DFT results

With SevenNet-l3i5 (machine-learned potential), we obtain for rhombohedral Ca4Ag3Ge [R-3m] ([11-20] axis strained by +1.6%, remaining dimensions unchanged) a strain energy of 1.270 meV per atom and a σ_uniaxial (tensile > 0) of 0.983 GPa.
With PET-OMAD-S (machine-learned potential), we obtain for rhombohedral Ga3AlPSb3 [R3m] ((0001) in-plane biaxial strain of -0.5%) a strain energy of 0.440 meV per atom and a mean biaxial stress (tension positive) of -0.552 GPa.
Calculations on monoclinic Ga4NP2As [Cm] (ε_[001] = +3%, uniaxial) with PET-OMat-S (machine-learned potential) yield a strain energy of 6.474 meV per atom and a σ_uniaxial (tensile > 0) of 3.717 GPa.
With MS2, we obtain for rock-salt YN [Fm-3m] ([001] axis strained by +1.5%, remaining dimensions unchanged) a strain energy of 2.994 meV per atom and a σ_uniaxial (tensile > 0) of 4.599 GPa.
Calculations on trigonal In3NP2 [P3m1] ((0001) in-plane biaxial strain of -0.8%) with SevenNet-l3i5 (machine-learned potential) yield a strain energy of 1.149 meV per atom and a mean biaxial stress (tension positive) of -1.039 GPa.
Calculations on Ca4FeNi2C5 [C2/m] (+1.5% biaxial strain in the (001) plane) with MACE-MPA-0 (machine-learned potential) (remark: not the ground state) yield a strain energy of 1.796 meV per atom and a mean biaxial stress (tension positive) of 1.182 GPa.
With rVV10, we obtain for triclinic C10H4Cl5NO2S [P-1] ([001] axis strained by -3%, remaining dimensions unchanged) a strain energy of 1.008 meV per atom and a σ_uniaxial (tensile > 0) of -0.747 GPa.
Calculations on tetragonal Sc4Pt3Zn [P4/mmm] ((001) in-plane biaxial strain of -0.8%) with PET-OMat-S (machine-learned potential) yield a strain energy of 1.104 meV per atom and a mean biaxial stress (tension positive) of -1.196 GPa.
Calculations on trigonal Ba3SrNb2O9 [P-3m1] (ε_[11-20] = -1.2%, uniaxial) with MACE-MPA-0 (machine-learned potential) yield a strain energy of 1.010 meV per atom and a σ_uniaxial (tensile > 0) of -1.652 GPa.
With r²SCAN+rVV10, we obtain for triclinic C6H4F8N2O6 [P-1] ((100) in-plane biaxial strain of +1.6%) a strain energy of 0.417 meV per atom and a mean biaxial stress (tension positive) of 0.403 GPa.
Calculations on monoclinic Ba2SrWO6 [C2/m] ((010) in-plane biaxial strain of +2.25%) with PBEsol yield a strain energy of 8.704 meV per atom and a mean biaxial stress (tension positive) of 4.043 GPa.
Calculations on orthorhombic V2Rh3Pt [Cmmm] ([010]–[001] shear strain: +1.5%) with MACE-MPA-0 (machine-learned potential) yield a strain energy of 1.174 meV per atom and a shear stress σ_s of 1.777 GPa.